| crystal | symmetry | system | theory | remark | result |
|---|---|---|---|---|---|
| In-Ga-Zn oxide (amorphous, 2:1:3 metal atomic ratio) | - | Zn atom (bonded to 4 O; 3.41 Å from the defect) at an O vacancy (charge +2; the missing O was bonded to 3 In and 1 Zn; nearest metals In at 2.1 Å, In at 2.4 Å, In at 2.7 Å, Zn at 2.8 Å and Zn at 3.4 Å) | HSE06 on r²SCAN geometries | such values missed their lab check; a learned potential made the glass; includes a lasting rearrangement of the glass | QCC C_Q for Zn-67 -17.1 MHz |
| reaction SiCH3* + H* → CH4* + Si* on Sc/Si-terminated ScSi(010) (axes c < a < b) | - | - | RPBE//rev-vdW-DF2 | not checked against measurements | reaction energy for separately adsorbed reactants and products -0.58 eV |
| the aqueous equilibrium [La(C4H5O6)(H2O)7]²⁺ ⇌ [La(C4H4O6)(H2O)7]⁺ + H⁺ | - | ligand, in any protonation state: L-tartrate | LC-ωPBE-D3(BJ)/SMD//B3LYP-D4 with no outer waters and a literature proton hydration energy | the same calculation in ωB97M-V/SMD missed its lab check; the method's mean absolute error on like measurements is 4.1 log units | negative base-10 logarithm of the acid dissociation constant at 25 °C 1.2 |
| argutite (germania) | - | Fe substituting for Ge (FeGe), charge +1, spin 3/2, about D2h symmetry, nucleus: Ge with 6 O at 1.87 to 1.97 Å, 3.47 Å from the atom with the most spin, mean of 4 alike | PBEsol on HSE06 geometries | not a gapped ground state in this method | Voronoi spin population of the atom 0.000 electrons |
| Si4O5N2 in the amorphous state | - | reaction Si-O + H2 → Si-H + H-O of one molecule with one Si-O bond, one site chosen for a low TS energy: bond length 1.69 Å, Si under attack bound to 3 N and 1 O, departing O bound to 2 Si, ∠Si–O–Si = 94° | transition-state theory on r²SCAN+rVV10 | not checked against measurements; a learned potential made the glass; other bonds change too; may be several orders of magnitude too high; no tunnelling or back reaction | log10(k/s⁻¹) at 25 °C, with the molecule already next to the bond -16.2; log₁₀ k_eff (effective rate per bond in s⁻¹, equilibrium with 1 bar gas, 25 °C) -20.8 |
| 3C-silicon carbide | F-43m | Si vacancy defect complexed with P substituting for Si (VSi–PSi), polytype 3C, defect charge 0, total spin 3/2, point group close to Cs | DD-PBE0 on HSE06 geometries | such values missed their lab check; not corrected for spin contamination; values under 150 MHz may be the supercell's | D_SS 510 MHz; spin-spin ZFS parameter abs(E_SS) 7 MHz |
| reaction Ru(Me-amd)2(CO)2* → Ru(Me-amd)(CO)2* + Me-amd* on Ru(10-15) precovered with 5.9 CO per nm² | - | 1.69 nm² cell, Me-amd: N,N'-dimethylacetamidinate | rev-vdW-DF2 | this method missed its lab check on clean surfaces' barriers | barrier height from the adsorbed reactant to the transition state 0.26 eV; ΔΔE_TS (covered − clean, each vs. gas phase) 0.60 eV |
| SiH3CH3* dissociating to CH3* + SiH3* on Co/Si-terminated CoSi(100) carrying 0.6 preadsorbed iPr-dad per square nanometre | - | 1.56 nm² cell, iPr-dad: 1,4-diisopropyl-1,4-diazabutadiene | optB88-vdW//rev-vdW-DF2 | the same calculation in rev-vdW-DF2 missed its lab check on clean surfaces' barriers; the barrier may be too high, as the path starts above the reactants' lowest state | transition-state energy relative to the separately adsorbed products 1.23 eV; TS energy vs. gas-phase reactant -0.08 eV |
| cubic copper | Fm-3m | freestanding (111) thin film (t = 1.24 nm), thickness: 6 atomic layers, adsorbate: Cl (ordered, top side only), coverage: 9 atoms/nm² | PBEsol on rescaled r²SCAN geometries | - | max. site magnetic moment 0.00 μ_B |
| bixbyite yttria | - | O vacancy defect complexed with Si substituting for Y (VO–SiY), charge 0, spin 1/2, on the Y site with 6 O at a mean 2.28 Å, about C1 symmetry, nucleus: Y with 5 O at 2.21 to 2.32 Å, 3.22 Å from the atom with the most spin | hybrid DFT (HSE06) | this charge is never the stable one | Voronoi spin population of the atom 0.070 electrons; PAW-sphere p spin population of the atom 0.008 electrons; d contribution to the site's PAW-sphere spin magnetisation 0.033 electrons; f-orbital spin population in the atom's PAW sphere 0.003 electrons |
| the aqueous cleavage of the Si-O bond of Si(OSiH3)2(SiH3)-OSiH3 (a cluster model of silicon's native oxide) by H3PO4 | - | 3 further explicit waters, etchant at 1 mol/L, associative path | LC-ωPBE-D3(BJ)/SMD//B3LYP-D4 | this method missed its lab check; in ωB97M-V/SMD it lies below a neighboring minimum, so is no barrier from that side | relative Gibbs energy of TS2 (Si-O cleavage and H transfer, 25 °C, separated reactants = 0) 64.9 kJ mol⁻¹ |
| ordered Hf0.5Zr0.5O2 | Pc | Ta substituting for Hf complexed with Si substituting for Hf (TaHf–SiHf), defect with net charge -1 in the polar orthorhombic polymorph, (001) planes occupied alternately by hafnium and zirconium | DFT (r2SCAN) | such values missed their lab check | initial-state O 1s core-level binding energy shift relative to the pristine crystal for an atom 3.2 Å from the defect center 0.00 eV; initial-state O 1s core-level binding energy shift relative to the pristine crystal for an atom 3.3 Å from the defect center -0.69 eV; initial-state O 1s core-level binding energy shift relative to the pristine crystal for an atom 3.5 Å from the defect center -0.11 eV; initial-state O 1s core-level binding-energy shift relative to the perfect crystal (single atom 3.6 Å from the defect center, lower value of the 2 inequivalent sites at that distance) -0.73 eV; O 1s BE shift vs. defect-free bulk in the initial-state approximation (single atom 3.6 Å from the defect centre, higher-valued of 2 environments at this distance) 0.15 eV; initial-state O 1s core-level binding energy shift relative to the pristine crystal for an atom 3.8 Å from the defect center 0.19 eV |
| cubic boron nitride | F-43m | O substituting for N complexed with Be substituting for B (ON–BeB), charge 0, atom: Be with 3 N at 1.63 Å and 1 O at 1.70 Å, part of the defect | r²SCAN ΔSCF | such values missed their lab check, which had only other elements | Be 1s core-level binding energy shift relative to substitutional Be on the B site in charge state -1 1.57 eV |
| α-cristobalite SiO2(101) with 4.9 single silanols per nm² | - | band of the Si-O stretch of OH bonded to Si (mixed with the motion of the slab's own bonds; the lower in wavenumber of 2 such; one mode per cell) at the reacting site before the step O-HfI3* + H2O → O-HfI2(OH)* + HI (earlier: HfI4 binds at O-H and loses I as HI), 1.6 nm² cell | DFT-PBEsol | - | avg. bond length (stretching bonds) 1.644 Å |
| amorphous ternary oxide containing indium and gallium in a mole ratio of 2 to 1 | - | In atom (bonded to 5 O; 3.21 Å from the defect) at an O vacancy (charge 0; the missing O was bonded to 1 In and 2 Ga; nearest metals In at 1.5 Å, Ga at 1.9 Å, In at 3.2 Å, Ga at 3.2 Å and Ga at 3.4 Å) | LAK on r²SCAN geometries | such values missed their lab check, which had only other elements; a learned potential made the glass; includes a lasting rearrangement of the glass | ¹¹⁵In NQCC (C_Q) -203 MHz |
| a 4-atom Bi cluster on bare wurtzite ZnO(10-10) | - | unreacted with the surface | r²SCAN+rVV10 | this method missed its lab check | energy of the non-flat (heaped or upright) geometry referenced to the flat-lying geometry 0.15 eV |
| reaction CH3CH(CH3)CH3* → CH3CH(CH2)CH3* + H* on Al-terminated γ-TiAl(110) precovered with 4.4 Al(CH3) per nm² | - | 1.37 nm² of surface per periodic cell | RPBE//rev-vdW-DF2 | the reactant is unbound in this method, so this means little | barrier height from the adsorbed reactant to the transition state 2.20 eV |
| an O vacancy with added F near the interface of amorphous Al2O3 on amorphous SiO2 | - | 0.5 Å into the amorphous Al2O3 from interface 2 | hybrid DFT (HSE06) | one site in one model | total spin moment in charge state 0 1 μ_B; shortest bond length of the F atom, to Al, charge state 0 1.736 Å; IAO charge on the fluorine atom (q = 0) -0.49 e; Hirshfeld spin population of the most spin-polarized atom, Al, charge state 0 0.28 μ_B |
| O vacancy near the interface of amorphous HfO2 on single-layer WSe2 | - | 3.2 Å deep in the a-HfO2 layer measured from interface 1, bonded to 3 Hf | HISS | one site in one model; shallow levels aren't counted; a nearby site is lower; a lower state of another sort isn't counted; the defect moves or rebonds away from this site; a lower structure may be missing | stable charge q (E_F at the ML WSe2 VBM) 2 e; ground-state defect charge q with ε_F at the monolayer WSe2 conduction-band minimum 1 e |
| diffusion of Au atoms along a Σ9 (114)/[1-10] symmetric tilt grain boundary in FCC Au | - | - | RPBE | the same calculation in r2SCAN missed its lab check | Au monovacancy formation energy 0.29 eV; E^f_SIA (Au) 1.01 eV |
| amorphous ternary oxide containing indium and gallium in a mole ratio of 1 to 1 | - | In atom (bonded to 5 O and 1 H; to 5 O without the defect; 2.23 Å from the defect) at interstitial H (charge -1; as H on metal; nearest metals In at 1.8 Å, In at 2.2 Å, In at 2.5 Å, Ga at 3.0 Å and Ga at 3.2 Å) | DFT (r2SCAN) | such values missed their lab check, which had only other elements; a learned potential made the glass; usually not the lowest form at this charge | ¹¹⁵In NQCC (C_Q) 269 MHz; EFG tensor asymmetry 0.81 |
| fully strained Al0.25Ga0.75N epilayer on GaN(0001) | - | N atom (bonded to 3 Ga at 1.87 to 2.02 Å and 1 Al at 1.91 Å; 3.2 Å from the defect's centre; 1.0 Å into the Al0.25Ga0.75N from the interface at the Ga face (0001) of GaN) at an N vacancy (charge +3; 1.0 Å into the Al0.25Ga0.75N from the interface at the Ga face (0001) of GaN) in a stack | hybrid DFT (HSE06) | one small model of the interface; the alloy is an ordered stand-in | N IAO charge (ground state) -0.89 e |
| In on As's site near the interface of HfO2 on In-terminated InAs(001) | - | 5.0 Å into the InAs from interface 2, the lower cation-terminated (001) face of InAs against HfO2, at a site bonded to 4 In | hybrid DFT (HSE06) | one site in one model; this method missed its lab check | isotropic In-115 hyperfine coupling constant of the atom with the largest spin density, charge state +3 -349.5 MHz |
| Ti(0001) (clean surface) | - | surface Ti atom (bonded to H and 9 Ti; level with the adsorbate-free surface's top heavy atom; one of 2 alike) beside reacted MeOH (split into CH3O (on Ti) and H (on Ti)), adsorbed at an areal density of 0.84/nm² | PBEsol ΔSCF on r²SCAN+rVV10 geometries | its lab check passed, but had no case like this; other products may be lower | E_B(Ti 2p3/2) (E_F = 0, calibrated to one experimental line) 453.69 eV; titanium 2p3/2 core-electron binding energy shift (ΔCEBE) from the same level in the substrate -0.05 eV |
| gas-phase ligand-exchange TS for NiCl2 + SiH(CH3)3 → NiHCl + SiCl(CH3)3 | - | triplet pathway | ωB97X-D3(BJ) | - | r_Si–Cl (forming bond) 2.47 Å; Mayer bond index for the forming Si-Cl bond 0.48 |
| one argon atom introduced into the amorphous Ti37Al27C36 structure | - | averaged over cells | r²SCAN on a learned potential's geometries | a learned potential made the glass; too high, as those sites weren't relaxed in DFT | median site-energy offset above the most stable site, excluding it 3.13 eV |
| Co(0001) (clean surface) | - | intact adsorbed O3, adsorbed at an areal density of 1.19/nm² | r²SCAN on r²SCAN+rVV10 geometries | at best metastable, as a reacted form is lower | work function of the adsorbate-covered surface 5.49 eV |
| N-doped Si3Ge (P-4m2, 1.04% of Si sites substituted, 3.8×10²⁰ cm⁻³) | - | ordered-alloy host, neutral dopant superlattice, 4 Si nearest neighbors, lattice fixed at the undoped r2SCAN value, C_s site, without SOC | LAK on r²SCAN geometries | not checked against measurements; another form is close in energy, and other methods may prefer it; one dopant per cell can't show mixed charge states | number of delocalized host-band carriers per dopant atom 0.00 |
| vacuum-separated Hf0.5Zr0.5O2 (-111) slab containing 6 cation layers and constructed from the monoclinic structure (space group P21/c) | - | Hf and Zr in alternate planes, bare, doped with 1 Ce for Hf per 44 Å² cell, dopants in the middle layers | r²SCAN+rVV10 | not checked against measurements; the k-mesh can miss a band edge | ionization energy (IE) on the side with the higher vacuum energy 6.82 eV; ionization potential (IP) at the face with the lower vacuum level 6.72 eV; χ (face with higher E_vac) 5.01 eV; electron affinity χ at the face with the lower vacuum level 4.91 eV; calculated bandgap energy (counting any surface states) 1.81 eV |
| gas-phase ion-pair formation e⁻ + MgCl(NEtMe) → MgCl⁻ + NEtMe⁺ (rearranged) + e⁻ | - | - | ωB97M-V//ωB97X-D3(BJ) | not checked against measurements | 0 K thermochemical limit for the reaction 6.53 eV |
| reaction Ru(acac)3* → Ru(CH3C(O)CC(CH3)O)(acac)2* + H* on Al-terminated RuAl(100) precovered with 1.9 CH3CH(CH2)CH3 per nm² | - | 1.61 nm² cell, acac: acetylacetonate | harmonic transition-state theory on optB88-vdW//rev-vdW-DF2 | the same calculation in rev-vdW-DF2 missed its lab check on clean surfaces' barriers; any barrier to entering the layer is left out; may be too fast, as any rise to the separated fragments isn't counted | log10 γ (reaction probability per gas-phase collision with the surface, no blocking by the layer, 300 °C) 0.0 |
| a free-standing (101) film of 6 cation layers cut from tetragonal (P42/nmc) Hf0.5Zr0.5O2 | - | indexed on a 3.6 × 3.6 × 5.2 Å cell, Hf and Zr in alternate planes, with 2 H2O taken up on each face, doped with 2 Gd for Hf and 1 O vacancy per 45 Å² cell, dopants in the second cation layer at the face with the higher vacuum level before doping | r²SCAN+rVV10 | not checked against measurements; includes a lasting rearrangement of the host; includes a move of the O vacancy to the surface; sensitive to the arrangement of H; the k-mesh can miss a band edge; 4f levels left out | ionisation energy at the face with the higher vacuum level before doping 5.46 eV; IE on the side of the slab with the lower vacuum level before doping 6.91 eV; electron affinity on the side that had the higher vacuum level in the undoped film 1.36 eV; E_A at the face with the lower vacuum level prior to doping 2.80 eV; calculated bandgap energy (counting any surface states) 4.10 eV |